{"formula": "underdense amorphous InGaZnO4 of density 5.24 g/cm³", "case": "Zn atom (neighbours O at 1.94, 1.96, 1.99 and 2.12 Å; nearest metal Zn at 3.07 Å; 2.71 Å from the defect) at interstitial H (charge +1; as a hydroxyl; nearest metals In at 2.6 Å, Zn at 2.7 Å, Zn at 2.7 Å, Zn at 2.7 Å and Ga at 3.3 Å)", "xc": "r²SCAN", "remark": "not checked against measurements; a learned potential made the glass; without the cell's charged background, about 0.2 eV higher per unit of positive charge; with the core hole its sign may differ", "initial-state Zn 1s core-level binding energy shift relative to the Zn average in the defect-free film [eV]": 0.07, "change in the atom's initial-state Zn 1s binding energy on introducing the defect [eV]": 0.45}